| Compound | Space group | Case | Functional | Remark | Result | expt. |
|---|---|---|---|---|---|---|
| tetragonal CoMoO6Sr2 | - | - | DFT-r2SCAN | - | lattice constant a 5.493 Å; lattice constant c 8.124 Å; density 5.774 g/cm³; mean distance to the nearest neighbour 2.069 Å; mean distance from Sr to its 12 nearest neighbours 2.795 Å | a = 5.565, c = 7.948 Å (tetragonal double perovskite, 298 K, neutron powder diffraction) |
| AuGa4Pt3Sr2 | C222 | Al_Ga center (site 1 of 3), 1 out of 12 | DFT-HSE06 | - | density of states within about 0.4 eV of the Fermi level 0.384 states/eV per atom | - |
| Au6MgZn5(001) surface | Immm | 19.7-Å-thick slab | r²SCAN+SOC | - | work function 4.87 eV | - |
| NpSb | Fm-3m | (001) surface, 9.2 Å film | PBEsol+D3(BJ)-ATM | - | work function 3.88 eV | - |
| Ni2Pt7 | - | (11-20)-oriented film, thickness ≈ 7 Å, indexed as {211} in the underlying cubic cell, Ir substituted for the outermost Pt | DFT-HSE06 | doubtful | work function 5.31 eV | - |
| ClFr2H(11-20) surface | R-3m | 14.2-Å-thick slab | PET-MAD-S 1.6 (machine-learned potential) | - | surface energy 0.18 J/m² | - |
| Al9CuMo2 | P312 | V_Mo^{×} center (next to 12 Al), 36-atom host supercell | DFT-PBEsol | - | density of states within about 0.4 eV of the Fermi level 0.468 states/eV per atom | - |
| Ag2Au4HgInMg4 | P2/m | - | DFT-r2SCAN | - | bulk modulus 88 GPa | - |
| D019 Co3Pt | P63/mmc | (0001) surface, 4.1 Å film | DFT-r2SCAN | - | work function 5.03 eV | - |
| La3Pt8Zn | Cm | - | DFT-HSE06 | - | density of states within about 0.4 eV of the Fermi level 0.373 states/eV per atom | - |
| FeNbNi2 | I4/mmm | vanadium on the Nb site, 1 out of 9 | DFT-PBEsol | doubtful | substitution energy 0.10 eV | - |
| TaWC | P-3m1 | Nb substituting for Ta (site 2 of 2), 25% Nb | r²SCAN+SOC | - | density of states within about 0.4 eV of the Fermi level 0.340 states/eV per atom | - |